DFT results

tetragonal BeCuP (space group P4/nmm, No. 129)
functional: PBE
lowest zone-centre optic mode frequency (negative when imaginary): -86.81 cm⁻¹

tetragonal RbTlH2 (space group P4/mmm, No. 123)
functional: PBE
lowest zone-centre optic mode frequency (negative when imaginary): -200.2 cm⁻¹

Sb2Te2ClI (space group P3m1)
functional: PBE+D3(BJ)
lowest zone-centre optic mode frequency (negative when imaginary): 22.76 cm⁻¹

PtAsF, two-dimensional crystal, +3% uniaxial strain in its plane, at right angles to a shortest lattice vector
functional: PBEsol
lowest zone-centre optic mode frequency (negative when imaginary): 173.8 cm⁻¹

orthorhombic VNbTi2O8 (space group Cmm2, No. 35)
functional: MACE-MPA-0 (machine-learned potential)
lowest zone-centre optic mode frequency (negative when imaginary): 42.83 cm⁻¹

1T-SnSe2 (space group P-3m1), +1.2% biaxial strain in the (0001) plane
functional: PET-OMAD-S+D3(BJ) (machine-learned potential)
remark: doubtful: it relaxed to a cell whose proportions differ from the given one's by over 8%
lowest zone-centre optic mode frequency (negative when imaginary): 148.6 cm⁻¹

cubic AlTi3N (space group Pm-3m, No. 221), -3% uniaxial strain along [110]
functional: MACE-MPA-0+D3(BJ) (machine-learned potential)
lowest zone-centre optic mode frequency (negative when imaginary): 203.2 cm⁻¹

4H-ZnS (space group P6_3mc, No. 186)
functional: PBE
lowest zone-centre optic mode frequency (negative when imaginary): 55.71 cm⁻¹
relative permittivity εr (electronic contribution, averaged over directions): 5.959
directionally averaged long-wavelength refractive index: 2.441
optical anisotropy Δn (ne − no): 0.011
measured: ZnS (phase not stated): electronic permittivity 5.13 (square of refractive index), refractive index 2.356 (298 K); ZnS (wurtzite, P63mc): size of the birefringence 0.004 (single crystal, at 1400 nm)

cubic TiSrO3 (space group Pm-3m, No. 221)
functional: PBE
lowest zone-centre optic mode frequency (negative when imaginary): -135.5 cm⁻¹

orthorhombic PbSnSrBaO6 (space group Pmm2, No. 25)
functional: SevenNet-0 (machine-learned potential)
lowest zone-centre optic mode frequency (negative when imaginary): -123.0 cm⁻¹

delafossite InAgO2, -3.6% biaxial strain in the (10-10) plane
functional: PBEsol
lowest zone-centre optic mode frequency (negative when imaginary): 80.36 cm⁻¹

InGaPAs (space group R3m), +0.75% uniaxial strain along [0001]
functional: GFN1-xTB (tight binding)
lowest zone-centre optic mode frequency (negative when imaginary): 36.00 cm⁻¹

trigonal InAl2As2Bi (space group P3m1, No. 156)
functional: LDA
lowest zone-centre optic mode frequency (negative when imaginary): 27.11 cm⁻¹

tetragonal NiPt2Ru (space group P4/mmm, No. 123), -2.4% uniaxial strain along [110]
functional: PET-OMAD-S (machine-learned potential)
lowest zone-centre optic mode frequency (negative when imaginary): 106.0 cm⁻¹

Al4PAs2Sb (space group Pmm2), +2.4% uniaxial strain along [100]
functional: PBEsol
lowest zone-centre optic mode frequency (negative when imaginary): 66.95 cm⁻¹

orthorhombic PtCs2I3F3 (space group Fmm2, No. 42)
functional: PBEsol
lowest zone-centre optic mode frequency (negative when imaginary): -31.67 cm⁻¹

wurtzite SiGe (space group P63mc)
functional: r2SCAN
lowest zone-centre optic mode frequency (negative when imaginary): 77.39 cm⁻¹

trigonal ordered Cd0.5Hg0.5S (space group P3m1, No. 156), +1.6% biaxial strain in the (10-10) plane
functional: PET-MAD-S 1.6 (machine-learned potential)
lowest zone-centre optic mode frequency (negative when imaginary): 31.60 cm⁻¹

MoS2, two-dimensional crystal, -0.5% uniaxial strain along a shortest lattice vector
functional: PBE
lowest zone-centre optic mode frequency (negative when imaginary): 276.7 cm⁻¹

rhombohedral SnGeSSe (space group R3m, No. 160)
functional: PBEsol
remark: doubtful: it relaxed to a cell whose proportions differ from the given one's by over 8%
lowest zone-centre optic mode frequency (negative when imaginary): 61.59 cm⁻¹

cubic Cs2GeCl6 (space group Fm-3m, No. 225)
functional: PET-MAD-S 1.6 (machine-learned potential)
lowest zone-centre optic mode frequency (negative when imaginary): 68.76 cm⁻¹

trigonal Si3Ge2Sn (space group P3m1, No. 156), +2.4% biaxial strain in the (0001) plane
functional: LDA
lowest zone-centre optic mode frequency (negative when imaginary): 56.79 cm⁻¹

β-Si3N4 (space group P63/m), +1.5% uniaxial strain along [0001]
functional: PBE
lowest zone-centre optic mode frequency (negative when imaginary): 173.7 cm⁻¹

SrZn3O4 (space group R-3m)
functional: SevenNet-l3i5+D3(BJ) (machine-learned potential)
lowest zone-centre optic mode frequency (negative when imaginary): 75.61 cm⁻¹

tetragonal TaGe2 (space group I4/mmm, No. 139)
functional: rev-vdW-DF2
lowest zone-centre optic mode frequency (negative when imaginary): 148.1 cm⁻¹

cubic diamond (C), +3% biaxial strain in the (001) plane
functional: GFN1-xTB (tight binding)
lowest zone-centre optic mode frequency (negative when imaginary): 1254 cm⁻¹

hexagonal Mg2ScSe3F (space group P-6m2, No. 187), -3% biaxial strain in the (0001) plane
functional: PBEsol
lowest zone-centre optic mode frequency (negative when imaginary): 93.32 cm⁻¹

tetragonal ordered K0.8Na0.2Cl (space group I4/m, No. 87), at 8 GPa
functional: PBE
lowest zone-centre optic mode frequency (negative when imaginary): 56.48 cm⁻¹
relative permittivity εr (electronic contribution, averaged over directions): 2.604
directionally averaged long-wavelength refractive index: 1.614
optical anisotropy Δn (ne − no): 0.002

Li2PbSn (space group P4/mmm)
functional: vdW-DF-cx
lowest zone-centre optic mode frequency (negative when imaginary): 22.92 cm⁻¹

hexagonal Pb3CuZr5 (space group P6_3/mcm, No. 193), at 0.5 GPa
functional: EAM (force field)
remark: doubtful: it relaxed to a cell whose proportions differ from the given one's by over 8%
lowest zone-centre optic mode frequency (negative when imaginary): -51.98 cm⁻¹

rhombohedral AlBN2 (space group R3m, No. 160), -1% biaxial strain in the (0001) plane
functional: PBEsol
lowest zone-centre optic mode frequency (negative when imaginary): 300.1 cm⁻¹

monoclinic NbOI2 (space group C2, No. 5)
functional: r²SCAN+rVV10
lowest zone-centre optic mode frequency (negative when imaginary): 54.61 cm⁻¹